orthorhombic SnSi₂Ge₃ in Imm2, no. 44; DFT (LDA) (remark: doubtful: the gap is so narrow that the bands may be inverted); harmonic mean of the directional hole effective masses 0.066 m_e
monoclinic ordered TiPtS₁.₅Se₂.₅ in Pm, no. 6, +2.25% [001] uniaxial strain, lateral dimensions fixed; r²SCAN+D3(BJ); minimum optical phonon frequency ω_min at the Γ point (imaginary modes negative) -66.39 cm⁻¹
trigonal HfZr₂C₃ in P3m1, no. 156, +1.6% biaxial strain parallel to (0001), zero out-of-plane strain; DFT-HSE06 (remark: without LO-TO splitting); maximum zone-center phonon frequency (no LO-TO splitting) 666 cm⁻¹
monoclinic ordered Rb₀.₅K₀.₅PF₄ in C2, no. 5, cell parameters taken from RbKAs₂F₈; DFT-r2SCAN; calculated minimum direct band gap 5.320 eV
trigonal SnGeSi in P3̄m1, no. 164, +1.5% (0001) biaxial strain; HLE17; average DOS within approximately ±0.2 eV of the Fermi level 0.033 states/eV per atom
cubic ZrAu₂Al in Fm3̄m, no. 225; PET-OMAD-S (machine-learned potential); volume per atom 17.7 A^3/atom
rhombohedral LaAgNiZn in R3m, no. 160; PET-OMat-S (machine-learned potential); minimum optical phonon frequency ω_min at the Γ point (imaginary modes negative) 90.61 cm⁻¹
orthorhombic CoAs in Pnma, no. 62; optB88-vdW; formation energy per atom -0.16 eV/atom; vs experiment: formation enthalpy -40.6 kJ/mol (298.15 K)
rhombohedral Zr₂NbMoC₃ in R3m, no. 160; DFT-HSE06; volume per atom 12.9 A^3/atom
rhombohedral Y₂Ga₂AlN₅ in R3̄m, no. 166; DFT-PBEsol; K0 196 GPa
CuPbAsO4 in P-1, +1.5% biaxial strain in the (001) plane; DFT-PBEsol; volume per atom 15.4 A^3/atom
Y2Sc4In2PN in I4/mmm; DFT-HSE06 (remark: doubtful: the cell and its end members may not have kept one structure); mixing energy relative to YSc₂InN and YSc₂InP in the P4/mmm structure -6.703 meV/atom
hexagonal NaCdP in P6₃/mmc, no. 194; vdW-DF; calculated band gap 0.17 eV
MgSb4O8 in P-1, on the lattice of MgBi4O8; MACE-MPA-0 (machine-learned potential); minimum optical phonon frequency ω_min at the Γ point (imaginary modes negative) -175.2 cm⁻¹
NbW2Pd3 in P4/mmm; PET-OMat-S (machine-learned potential); K0 213 GPa
hexagonal Zn₄Pt₂GaSi in P6̄m2, no. 187; r²SCAN-L; calculated band gap 0.00 eV